Simulation summary

At the r²SCAN-D4//ωB97X-D3(BJ) level, the entrance-channel complex of the gas-phase RhCl(CO)2 + H2S → RhH(SH)Cl(CO)2 oxidative addition (singlet) (remark: not checked against measurements) shows a ΔH_298 with respect to the isolated reactants of -110.4 kJ/mol.

According to ωB97M-V//ωB97X-D3(BJ), an intermediate of the gas-phase ligand exchange MnCp2 + AlCl3 → MnCpCl + AlCpCl2 (sextet, with both the old and the new bonds) (remark: not checked against measurements; a ground state's spin is unsure) has a ΔH_298 with respect to the isolated reactants of -121.4 kJ/mol.

According to PW6B95-D3(BJ)//ωB97X-D3(BJ), the reactant adduct of the vapor-phase abstraction step Nb(CH3)3Cl2 + Cl → Nb(CH2)(CH3)2Cl2 + HCl (doublet) (remark: not checked against measurements) has a ΔH_298 with respect to the isolated reactants of -50.1 kJ/mol.

At the PW6B95-D3(BJ)//ωB97X-D3(BJ) level, the reactant complex of the gas-phase ligand exchange Ta(N(CH3)2)5 + AlH(CH3)2 → TaH(N(CH3)2)4 + Al(N(CH3)2)(CH3)2 (singlet) (remark: not checked against measurements) shows a ΔH_298 with respect to the isolated reactants of -97.8 kJ/mol.